formula  symmetry  theory  computed Eg [eV]
Gd3ScO6  R-3, rhombohedral  r²SCAN  4.60